Computed values

We ran DFT-HSE06 on the (100) surface of BeZn4Se3Te2 (Imm2) (6.1 Å film) and found that its mean distance to the nearest neighbour is 2.414 Å, its distance between the film's outermost nuclei is 4.676 Å and its shortest distance between two atoms is 2.171 Å.

When the (100) surface of BeZnGe2As4 (I-42m) (11.1 Å film) is calculated with DFT-r2SCAN, the mean distance to the nearest neighbour is 2.330 Å, the distance between the film's outermost nuclei is 10.16 Å and the shortest distance between two atoms is 2.231 Å.

We ran DFT-HSE06 on the (010) surface plane of CaSn2Te3 (Immm, no. 71) (9.4 Å film) and found that its mean distance to the nearest neighbour is 3.104 Å, its distance between the film's outermost nuclei is 6.366 Å and its shortest distance between two atoms is 3.027 Å.

When a thin (11-20)-oriented layer of BaLaPd2Ga2 (about 9 Å thick, with Sn for the outermost Ga) is calculated with DFT-PBEsol, the mean distance to the nearest neighbour is 2.749 Å, the height between the outermost atoms is 7.516 Å and the distance from a replaced site to the nearest atom of the rest of the film is 2.670 Å.

We ran r2SCAN+rVV10 on a two-dimensional (2D) nanosheet of SnGeS2Se2 (P2_1/m, no. 11) (4 layers) and found that its mean distance to the nearest neighbour is 2.509 Å, its height between the outermost atoms is 21.15 Å and its mean spacing of the layers is 6.045 Å.

When the (100) surface plane of FrCuO2 (Cmcm, no. 63) (13.7 Å film) is calculated with DFT-HSE06, the mean distance to the nearest neighbour is 2.095 Å, the distance between the film's outermost nuclei is 11.24 Å and the shortest distance between two atoms is 1.810 Å.

When the (10-11) surface plane of Li2CeN2 (P-3m1, no. 164) (8.0 Å film) is calculated with DFT-r2SCAN, the mean distance to the nearest neighbour is 2.115 Å, the distance between the film's outermost nuclei is 6.608 Å and the shortest distance between two atoms is 2.046 Å.

We ran DFT-r2SCAN on the (101) surface plane of CsCo2S2 (I4/mmm, no. 139) (3.6 Å film) and found that its mean distance to the nearest neighbour is 2.396 Å, its distance between the film's outermost nuclei is 2.716 Å and its shortest distance between two atoms is 2.116 Å.

When the (11-20) surface of NbWSi2C4 (P3m1) (7.8 Å film) is calculated with DFT-r2SCAN, the mean distance to the nearest neighbour is 1.902 Å, the distance between the film's outermost nuclei is 6.737 Å and the shortest distance between two atoms is 1.761 Å.

When the (110) surface of Pd3Cu2 (P4/mmm) (7.7 Å film) is calculated with DFT-r2SCAN, the mean distance to the nearest neighbour is 2.590 Å, the distance between the film's outermost nuclei is 5.907 Å and the shortest distance between two atoms is 2.545 Å.

We ran DFT-PBEsol on a (110) film of Sr4Ca3 (about 10 Å thick ({110} on the underlying cubic axes), with Y for the outermost Ca) and found that its mean distance to the nearest neighbour is 3.619 Å, its height between the outermost atoms is 6.612 Å and its distance from a replaced site to the nearest atom of the rest of the film is 3.435 Å.

We ran DFT-PBEsol on the (001) surface plane of B1 plutonium antimonide (9.2 Å film) and found that its mean distance to the nearest neighbour is 3.044 Å, its distance between the film's outermost nuclei is 6.289 Å and its shortest distance between two atoms is 3.008 Å.

We ran r2SCAN+rVV10 on a two-dimensional (2D) nanosheet of Ag2MoBr6 (R-3, no. 148) (1 layer) and found that its mean distance to the nearest neighbour is 2.626 Å, its height between the outermost atoms is 3.012 Å and its lattice constant a is 6.852 Å.

When the (11-20) surface of Ta4Al2CN (P-3m1) (7.5 Å film) is calculated with DFT-r2SCAN, the mean distance to the nearest neighbour is 2.275 Å, the distance between the film's outermost nuclei is 6.170 Å and the shortest distance between two atoms is 2.016 Å.

We ran DFT-r2SCAN on the (100) surface plane of VFePtPd (I-4m2, no. 119) (3.8 Å film) and found that its mean distance to the nearest neighbour is 2.538 Å, its distance between the film's outermost nuclei is 2.242 Å and its shortest distance between two atoms is 2.470 Å.

We ran DFT-r2SCAN on the (110) surface plane of Mg5Rh4Pt (P4/mmm, no. 123) (8.7 Å film) and found that its mean distance to the nearest neighbour is 2.648 Å, its distance between the film's outermost nuclei is 6.894 Å and its shortest distance between two atoms is 2.611 Å.